Simulation summary

| formula | system | theory | remark | result |
|---|---|---|---|---|
| gaseous MgEtCl | name: chloro(ethyl)magnesium | ωB97M-V without VV10//ωB97X-D3(BJ) | - | μ_tot 2.29 D |
| isolated neutral Ge–Hg diatomic system | sign convention: + for a positive Hg end, state: lowest found | scalar-relativistic r²SCAN | - | dipole moment at R = 2.4 Å 1.69 D |
| gaseous OsO | - | PBE0-D3(BJ) | spin-orbit coupling is treated only roughly; a ground state's spin is unsure | molecular dipole 3.24 D; E_HOMO -6.39 eV; calculated HOMO/LUMO gap, ΔEH-L 2.69 eV; E_ZPE 5.9 kJ mol⁻¹; S°(298 K) 242 J/(mol K); harmonic wavenumber of the strongest infrared band 982 cm^-1 |
| gaseous GeCl | - | PBE0-D3(BJ) | - | molecular dipole 1.69 D; E_HOMO -5.18 eV; calculated HOMO/LUMO gap, ΔEH-L 2.05 eV; E_ZPE 2.4 kJ mol⁻¹; S°(298 K) 246 J/(mol K); harmonic wavenumber of the strongest infrared band 401 cm^-1 |
| gaseous PHCl2 | name: dichlorophosphine | ωB97M-V without VV10//ωB97X-D3(BJ) | - | μ_tot 1.20 D; mean static electronic polarisability 8.27 Å3 |
| gaseous MoO(OSiF(OSiH3)2)F3 | - | ωB97X-D3(BJ) | - | μ_tot 1.48 D |
| gaseous InH2(NMe3) | name: dihydrido(trimethylamine)indium | ωB97M-V without VV10//ωB97X-D3(BJ) | - | μ_tot 4.39 D |
| isolated neutral Se–Ta diatomic system | sign convention: + for a positive Ta end, state: lowest found | scalar-relativistic r²SCAN | - | dipole moment at R = 0.35 Å 0.74 D; dipole moment at R = 0.4 Å 2.75 D; dipole moment at R = 0.45 Å -2.16 D; dipole moment at R = 0.5 Å -2.25 D; dipole moment at R = 0.6 Å -0.77 D; dipole moment at R = 0.7 Å -1.19 D |
| isolated neutral Ir–Pb diatomic system | sign convention: + for a positive Pb end, state: lowest found | scalar-relativistic r²SCAN | - | dipole moment at R = 0.45 Å -0.48 D; dipole moment at R = 0.5 Å 1.36 D; dipole moment at R = 0.6 Å 2.40 D; dipole moment at R = 0.7 Å 2.56 D; dipole moment at R = 0.8 Å 2.36 D; dipole moment at R = 0.9 Å 1.93 D |
| gaseous ScCl2(OEt) | name: dichloro(ethoxo)scandium | ωB97M-V without VV10//ωB97X-D3(BJ) | - | μ_tot 3.59 D |
| gaseous SiCl(NH3) | name: amminechlorosilicon | ωB97M-V without VV10//ωB97X-D3(BJ) | - | μ_tot 5.43 D |
| gaseous Nb(O)H3 | - | PBE0-D3(BJ) | - | molecular dipole 2.35 D; E_HOMO -9.15 eV; calculated HOMO/LUMO gap, ΔEH-L 6.35 eV; E_ZPE 58.2 kJ mol⁻¹; S°(298 K) 256 J/(mol K); harmonic wavenumber of the strongest infrared band 1806 cm^-1 |
| gaseous SbCl2(OMe) | - | PBE0-D3(BJ) | - | molecular dipole 1.58 D; E_HOMO -8.49 eV; calculated HOMO/LUMO gap, ΔEH-L 6.87 eV; E_ZPE 115.9 kJ mol⁻¹; S°(298 K) 376 J/(mol K); harmonic wavenumber of the strongest infrared band 1087 cm^-1 |
| gaseous Zn(NH2)2 | name: diamidozinc | ωB97M-V without VV10//ωB97X-D3(BJ) | - | μ_tot 1.07 D |
| gaseous MoH4 | - | PBE0-D3(BJ) | - | molecular dipole 0.01 D; E_HOMO -7.32 eV; calculated HOMO/LUMO gap, ΔEH-L 5.09 eV; E_ZPE 64.2 kJ mol⁻¹; S°(298 K) 238 J/(mol K); harmonic wavenumber of the strongest infrared band 1899 cm^-1 |
| isolated neutral Ne–Ca diatomic system | sign convention: + for a positive Ca end, state: lowest found | scalar-relativistic r²SCAN | - | dipole moment at R = 1.5 Å -1.40 D; dipole moment at R = 1.6 Å -1.53 D; dipole moment at R = 1.8 Å -1.76 D; dipole moment at R = 2 Å -1.90 D; dipole moment at R = 2.2 Å -1.92 D; dipole moment at R = 2.4 Å -1.81 D |
| gaseous AlMe3 | name: trimethylaluminium (TMA) | ωB97M-V without VV10//ωB97X-D3(BJ) | - | μ_tot 0.03 D |
| isolated neutral K–As diatomic system | sign convention: + for a positive As end, state: lowest found | scalar-relativistic r²SCAN | - | dipole moment at R = 0.5 Å -0.96 D; dipole moment at R = 0.6 Å -1.72 D; dipole moment at R = 0.7 Å -1.86 D; dipole moment at R = 0.8 Å -3.36 D; dipole moment at R = 0.9 Å -4.35 D; dipole moment at R = 1 Å -4.53 D |
| gaseous GeH3(NCO) | name: (isocyanato)germane | ωB97M-V without VV10//ωB97X-D3(BJ) | - | μ_tot 3.01 D |
| gaseous Bi(OH)2 | - | PBE0-D3(BJ) | - | molecular dipole 1.19 D; E_HOMO -5.59 eV; calculated HOMO/LUMO gap, ΔEH-L 3.02 eV; E_ZPE 65.7 kJ mol⁻¹; S°(298 K) 327 J/(mol K); harmonic wavenumber of the strongest infrared band 3878 cm^-1 |
| gaseous Nb(O)Me3 | - | PBE0-D3(BJ) | a structure keeps a stray imaginary mode | molecular dipole 2.74 D; E_HOMO -8.07 eV; calculated HOMO/LUMO gap, ΔEH-L 6.44 eV; E_ZPE 278.2 kJ mol⁻¹; S°(298 K) 406 J/(mol K); harmonic wavenumber of the strongest infrared band 1034 cm^-1 |
| gaseous MoH2F3 | name: trifluorodihydridomolybdenum | ωB97M-V without VV10//ωB97X-D3(BJ) | - | μ_tot 0.47 D |
| gaseous GeH3(OMe) | - | PBE0-D3(BJ) | - | molecular dipole 1.16 D; E_HOMO -7.77 eV; calculated HOMO/LUMO gap, ΔEH-L 7.54 eV; E_ZPE 170.7 kJ mol⁻¹; S°(298 K) 308 J/(mol K); harmonic wavenumber of the strongest infrared band 2130 cm^-1 |
| isolated neutral Ge–Hf diatomic system | sign convention: + for a positive Hf end, state: lowest found | scalar-relativistic r²SCAN | - | dipole moment at R = 1.4 Å 1.74 D; dipole moment at R = 1.5 Å 1.28 D; dipole moment at R = 1.6 Å 0.76 D; dipole moment at R = 1.8 Å 1.71 D; dipole moment at R = 2 Å 2.46 D; dipole moment at R = 2.2 Å 2.93 D |
| gaseous CoCp(CO)(PEt3) | - | PBE0-D3(BJ) | - | molecular dipole 3.71 D; E_HOMO -5.04 eV; calculated HOMO/LUMO gap, ΔEH-L 4.68 eV; E_ZPE 774.5 kJ mol⁻¹; S°(298 K) 566 J/(mol K); harmonic wavenumber of the strongest infrared band 2032 cm^-1 |
| an isolated pair of neutral Rb and Pd atoms | lowest electronic state found, positive if the Pd end is positive | scalar-relativistic r²SCAN | - | dipole moment at R = 1.3 Å -3.32 D; dipole moment at R = 1.4 Å -3.84 D; dipole moment at R = 1.5 Å -4.35 D; dipole moment at R = 1.6 Å -4.80 D; dipole moment at R = 1.8 Å -5.47 D; dipole moment at R = 2 Å -5.88 D |
| isolated neutral Ni–Pt diatomic system | sign convention: + for a positive Pt end, state: lowest found | scalar-relativistic r²SCAN | - | dipole moment at R = 0.8 Å 1.96 D; dipole moment at R = 0.9 Å 1.98 D; dipole moment at R = 1 Å 1.92 D; dipole moment at R = 1.1 Å 1.82 D; dipole moment at R = 1.2 Å 1.37 D; dipole moment at R = 1.3 Å 0.76 D |
| an isolated pair of neutral Cu and Pt atoms | lowest electronic state found, positive if the Pt end is positive | scalar-relativistic r²SCAN | - | dipole moment at R = 1.4 Å 0.23 D; dipole moment at R = 1.5 Å -0.20 D; dipole moment at R = 1.6 Å -0.53 D; dipole moment at R = 1.8 Å -1.02 D; dipole moment at R = 2 Å -1.34 D; dipole moment at R = 2.2 Å -1.56 D |
| gaseous Si(NH2)3(SCH2CH3) | - | ωB97X-D3(BJ) | - | μ_tot 1.91 D |
| isolated neutral S–Ni diatomic system | sign convention: + for a positive Ni end, state: lowest found | scalar-relativistic r²SCAN | - | dipole moment at R = 1.8 Å 3.40 D |
| isolated neutral Ne–Cd diatomic system | sign convention: + for a positive Cd end, state: lowest found | scalar-relativistic r²SCAN | - | dipole moment at R = 1.1 Å -4.72 D; dipole moment at R = 1.2 Å -4.82 D; dipole moment at R = 1.3 Å -4.48 D; dipole moment at R = 1.4 Å -4.09 D; dipole moment at R = 1.5 Å -3.72 D; dipole moment at R = 1.6 Å -3.36 D |
| gaseous TaI4 | - | PBE0-D3(BJ) | - | molecular dipole 0.00 D; E_HOMO -5.52 eV; calculated HOMO/LUMO gap, ΔEH-L 2.07 eV; E_ZPE 6.5 kJ mol⁻¹; S°(298 K) 441 J/(mol K); harmonic wavenumber of the strongest infrared band 228 cm^-1 |